crystal & space group & case & method & remark & result & expt. \\
\hline
YAlCO & R-3m, No. 166 & (11-20) surface, film 8.6 angstroms in thickness & HSE06 & - & surface energy σ 1.87 J/m2 & - \\
cinnabar-type mercury selenide & - & Mn dopant on a Hg site, 1/12 substitution & vdW-DF-cx & - & total magnetization of the cell 5 μ_B; maximum local spin moment 4.416 μ_B & - \\
Mn4FePtNi4 & P4mm, No. 99 & (110) surface, film 6.1 angstroms in thickness & HSE06 & - & vacuum work function 4.22 eV & - \\
germanium disulfide & P4_2/nmc, No. 137 & Cu dopant on a Ge site, 1/8 substitution & HSE06+D3(BJ) & - & calculated largest spacing between adjacent energy levels near the Fermi level 1.559 eV; calculated occupied-unoccupied gap 0.000 eV; total magnetization of the cell 0.999 μ_B; maximum local spin moment 0.115 μ_B & undoped GeS2 (phase not stated): band gap 3.4 eV \\
W3CrB4 & Imm2, No. 44 & (100) surface, film 7.7 angstroms in thickness & rev-vdW-DF2 & - & vacuum work function 4.94 eV & - \\
Nb6CP2 & C2/m & neutral Nb vacancy (15-fold site), 27-atom cell & r2SCAN & - & maximum host-atom displacement Δr_max 0.176 angstrom & - \\
CaNiRuGe2 & I-4m2, No. 119 & (100) surface, film 6.0 angstroms in thickness & optB86b-vdW & doubtful: it includes the strain energy of another functional's geometry & surface energy σ 1.64 J/m2 & - \\
ordered ZrMoSi0.5Ge0.5 & P2_1/m, No. 11 & - & r2SCAN & - & crystallographic density Dx 7.663 g cm⁻³; average nearest-neighbor distance ⟨dNN⟩ 2.618 angstrom; unit cell dimension a 7.014 angstrom; b-axis length 3.544 angstrom; lattice constant c 8.284 angstrom; lattice parameter β (conventional cell) 90.48 ° & - \\